First-principles data

Compound; Symmetry; observed; Functional; Shear modulus [GPa]; Young's modulus [GPa]
Ni8Zn; I4/mmm; -; r²SCAN+rVV10; 99; 259
Ti2VC3; Immm; -; r2SCAN meta-GGA; 210; 505
Mg3BeSe4; I-42m; -; r²SCAN+rVV10; 23; 60
Ag2SiTeS2; Imm2; -; r²SCAN+rVV10; 13; 37
MgZr3; Pm-3m; -; r2SCAN meta-GGA; 42; 107
Y3MgIn; Cmcm; -; r2SCAN meta-GGA; 31; 77
ZrTi4N; C2/c; -; r2SCAN meta-GGA; 67; 173
Ru4Rh5; R-3m; -; r2SCAN meta-GGA; 177; 445
Fe5Ge; P-3m1; -; r2SCAN meta-GGA; 46; 125
Hf4SnC3; P63/mmc; -; r2SCAN meta-GGA; 132; 320
La3SnTe2; C2/c; -; r²SCAN+rVV10; 31; 78
Y2RhGa; P21/m; -; r²SCAN+rVV10; 17; 49
Sr4BiNbV6O22; P1; -; r2SCAN meta-GGA; 35; 91
TbCo2Ni3; Cmmm; -; r2SCAN meta-GGA; 65; 171
Sr16Mn7RuMo8O48; P-1; -; r²SCAN+U; 65; 169
Sc2NiGa3; Cm; -; r2SCAN meta-GGA; 59; 149
NbSe3; P21/m; Young's modulus 250 GPa (298 K, along chain axis, vibrating reed); r²SCAN+rVV10; 27; 68
Ca8Fe5Al3O20; P1; -; r²SCAN+U; 72; 184
TaBSe; R-3m; -; r²SCAN+rVV10; 53; 130
Nb4Ru; C2/m; -; r2SCAN meta-GGA; 72; 193
CaZn2F6; Pnma; -; r2SCAN meta-GGA; 35; 93
TiNbN2; P4/mmm; -; r²SCAN+rVV10; 178; 450
BaNi2Sb2; C2/m; -; r2SCAN meta-GGA; 25; 66
Lu3As2Se; P-3m1; -; r²SCAN+rVV10; 62; 151
SrPtGe2; Immm; -; r2SCAN meta-GGA; 48; 122
brannerite-type MgV2O6; C2/m; -; r²SCAN+rVV10; 53; 133
MoAl2; Cmcm; -; r2SCAN meta-GGA; 109; 265
NiFeV4O12; C2; -; r²SCAN+U; 30; 77
6H-perovskite Ba3ZnSb2O9; -; -; r2SCAN meta-GGA; 46; 123
Ru63Rh; Fmm2; -; r2SCAN meta-GGA; 209; 520
SrInP; P4/nmm; -; r2SCAN meta-GGA; 26; 64
MgZr2Ag; P4mm; -; r2SCAN meta-GGA; 37; 97